Computed values

## GeO2 on Ge(001), Ge atom (bonded to 1 F at 1.73 Å, 1 O at 1.74 Å and 2 Ge at 2.43 to 2.47 Å; bonded to the added F; 0.9 Å into the Ge from the interface) at a Ge dangling bond (backed by two Ge and one O) with added F (charge 0; 0.1 Å into the Ge from the interface) in a stack
HSE06 ΔSCF results
remark: atoms' shifts narrowly missed their lab check; one small model of the interface
core-level Ge 2p binding-energy shift (relative to the same atom without the defect): 0.58 eV